Computed values

When Bi on the Si site (Bi_{Si}) in indium disilicate (In2Si2O7) (C2/m) (sublattice concentration 1/6) is calculated with LDA, the total spin magnetic moment of the cell is 1 μ_B and the maximum atom-resolved spin moment is 0.174 μ_B.
We ran PBEsol on Sr on the Lu site (Sr_{Lu}) in LuH3O3 (P6_3) (sublattice concentration 1/4) (remark: doubtful: the moment doesn't fit the electron count, so bands are partly filled on this k-mesh) and found that its total spin magnetic moment of the cell is 0.706 μ_B and its maximum atom-resolved spin moment is 0.060 μ_B.
We ran PBEsol+D3(BJ) on a neutral vacant Sb site (Va_{Sb}) in ordered GaSb0.25As0.75 (P-43m) (32-site supercell) (remark: doubtful) and found that its total spin magnetic moment of the cell is 0.000 μ_B and its maximum atom-resolved spin moment is 0.000 μ_B.
When a neutral Mo interstitial (Mo_{i}) in ordered W0.5Mo0.5Te2 (P-3m1) (36-site supercell) is calculated with rev-vdW-DF2 (remark: doubtful), the total spin magnetic moment of the cell is 0.322 μ_B and the maximum atom-resolved spin moment is 0.054 μ_B.
When Bi on the Ge site (Bi_{Ge}) in alpha-quartz germania (P3_221) (16.7% Bi-doped) is calculated with WC, the total spin magnetic moment of the cell is 1 μ_B and the maximum atom-resolved spin moment is 0.285 μ_B.
When neutral interstitial H (H_{i}) in ordered MgS0.25Te0.75 (P3m1) (32-site supercell) is calculated with PBE, the total spin magnetic moment of the cell is 1 μ_B and the maximum atom-resolved spin moment is 0.318 μ_B.
We ran r2SCAN on a neutral vacant Li site (Va_{Li}) (site 2 of 2) in Na3Li3CdBr8 (C2/m) (30-site supercell) and found that its total spin magnetic moment of the cell is 0.986 μ_B and its maximum atom-resolved spin moment is 0.092 μ_B.
When Ga on the Ti site (Ga_{Ti}) in Mg2TiGeO6 (R3) (sublattice concentration 1/4) is calculated with r2SCAN, the total spin magnetic moment of the cell is 1 μ_B and the maximum atom-resolved spin moment is 0.100 μ_B.
When a neutral vacant Sc site (Va_{Sc}) (site 2 of 2) in Sc2GaAlN4 (I-4) (32-site supercell) is calculated with r2SCAN (remark: doubtful), the total spin magnetic moment of the cell is 1 μ_B.
When Pb on the Bi site (Pb_{Bi}) (site 2 of 4) in a sheet of ordered Bi2S0.5Se2.5 (sublattice concentration 1/8) is calculated with PBE (remark: doubtful: the moment doesn't fit the electron count, so bands are partly filled on this k-mesh), the total spin magnetic moment of the cell is 0.778 μ_B and the maximum atom-resolved spin moment is 0.160 μ_B.
When a neutral vacant Na site (Va_{Na}) in sodium perrhenate (NaReO4) (C2/c) (24-site supercell) is calculated with PBEsol (remark: doubtful: it relaxed to a cell whose proportions differ from the given one's by over 8%), the total spin magnetic moment of the cell is 0.999 μ_B and the maximum atom-resolved spin moment is 0.073 μ_B.
When a neutral vacant Zn site (Va_{Zn}) (site 2 of 2) in Mg4Zn3O7 (C2/m) (56-site supercell) is calculated with BLYP+D3 (remark: doubtful: the moment doesn't fit the electron count, so bands are partly filled on this k-mesh), the total spin magnetic moment of the cell is 0.666 μ_B and the maximum atom-resolved spin moment is 0.127 μ_B.
We ran r2SCAN on a neutral vacant Ge site (Va_{Ge}) in LiGe2N3 (Cmc2_1) (36-site supercell) and found that its total spin magnetic moment of the cell is 4 μ_B and its maximum atom-resolved spin moment is 1.130 μ_B.
We ran PBEsol on P on the Se site (P_{Se}) in ordered MgSe0.25Te0.75 (P-4m2) (sublattice concentration 1/4) and found that its total spin magnetic moment of the cell is 1.003 μ_B and its maximum atom-resolved spin moment is 0.267 μ_B.
We ran PBE on N substituting for O (site 3 of 6) in Al3GaO6 (Cm) (1 in 24) and found that its total spin magnetic moment of the cell is 1 μ_B and its maximum atom-resolved spin moment is 0.459 μ_B.
We ran PBE on O on the Cl site (O_{Cl}) in Cu3TeS3Cl (Cm) (+0.5% biaxial strain in the (11-20) plane, 1/4 doping) (remark: doubtful) and found that its total spin magnetic moment of the cell is 0.406 μ_B and its maximum atom-resolved spin moment is 0.072 μ_B.
When Bi on the Te site (Bi_{Te}) in zincblende cadmium telluride (F-43m) (sublattice concentration 1/16) is calculated with PBE (remark: doubtful), the total spin magnetic moment of the cell is 0.236 μ_B and the maximum atom-resolved spin moment is 0.098 μ_B.
We ran revPBE on a neutral Se antisite on the Pb site (Se_{Pb}) (next to 2 S and 4 Se) in ordered PbS0.5Se0.5 (P4/mmm) (32-site supercell) (remark: doubtful: the moment doesn't fit the electron count, so bands are partly filled on this k-mesh) and found that its total spin magnetic moment of the cell is 0.667 μ_B and its maximum atom-resolved spin moment is 0.252 μ_B.
We ran HSE06 on P on the Se site (P_{Se}) (site 3 of 3) in a sheet of W2MoS3Se3 (16.7% P-doped) (remark: doubtful) and found that its total spin magnetic moment of the cell is 0.000 μ_B and its maximum atom-resolved spin moment is 0.000 μ_B.
We ran PBE on P on the S site (P_{S}) in MgBe4SSe4 (Imm2) (sublattice concentration 1/5) and found that its total spin magnetic moment of the cell is 1.002 μ_B and its maximum atom-resolved spin moment is 0.265 μ_B.
We ran r2SCAN on Bi on the W site (Bi_{W}) in a sheet of WSeTe (sublattice concentration 1/12) and found that its total spin magnetic moment of the cell is 1 μ_B and its maximum atom-resolved spin moment is 0.270 μ_B.
When Te substituting for I in Sr2H3I (P-3m1) (1 in 4) is calculated with PBEsol (remark: doubtful), the total spin magnetic moment of the cell is 0.205 μ_B and the maximum atom-resolved spin moment is 0.018 μ_B.
We ran PBE on Si on the Bi site (Si_{Bi}) in a sheet of BiSbS3 (sublattice concentration 1/4) (remark: doubtful: the moment doesn't fit the electron count, so bands are partly filled on this k-mesh) and found that its total spin magnetic moment of the cell is 0.555 μ_B and its maximum atom-resolved spin moment is 0.047 μ_B.
We ran r2SCAN on a neutral Cr vacancy in spinel CoCr2O4 (Fd-3m) (28-atom cell) and found that its total spin magnetic moment of the cell is 6 μ_B and its maximum atom-resolved spin moment is 2.826 μ_B.
When a neutral Cl interstitial (Cl_{i}) in ordered LiCl0.8Br0.2 (Immm) (30-site supercell) is calculated with PBEsol, the total spin magnetic moment of the cell is 1 μ_B and the maximum atom-resolved spin moment is 0.213 μ_B.
We ran PBEsol on Nb on the Mo site (Nb_{Mo}) in wulfenite (lead(II) molybdate) (I4_1/a) (sublattice concentration 1/4) (remark: doubtful: the moment doesn't fit the electron count, so bands are partly filled on this k-mesh) and found that its total spin magnetic moment of the cell is 0.528 μ_B and its maximum atom-resolved spin moment is 0.045 μ_B.
We ran PBEsol on a neutral N vacancy (site 3 of 6) in InAl2N3 (P3m1) (48-atom cell) (remark: doubtful) and found that its total spin magnetic moment of the cell is 0.234 μ_B and its maximum atom-resolved spin moment is 0.009 μ_B.
We ran r2SCAN on a neutral vacant W site (Va_{W}) in dipotassium tungstate (K2WO4) (C2/m) (28-site supercell) and found that its total spin magnetic moment of the cell is 6 μ_B and its maximum atom-resolved spin moment is 1.435 μ_B.
We ran PBE on a neutral H interstitial (H_{i}) in InHF2 (P4/mmm) (32-site supercell) and found that its total spin magnetic moment of the cell is 1 μ_B.
When N substituting for O (site 3 of 4) in YLuSi2O7 (C2) (14.3% N) is calculated with r2SCAN, the total spin magnetic moment of the cell is 1 μ_B and the maximum atom-resolved spin moment is 0.558 μ_B.
We ran LDA on Cl on the S site (Cl_{S}) (next to 3 In) in InGa3Se2S2 (P3m1) (sublattice concentration 1/8) (remark: doubtful) and found that its total spin magnetic moment of the cell is 0.000 μ_B and its maximum atom-resolved spin moment is 0.000 μ_B.
When a neutral Al vacancy in In3AlO6 (R3) (40-atom cell) is calculated with LDA, the total spin magnetic moment of the cell is 3 μ_B and the maximum atom-resolved spin moment is 0.322 μ_B.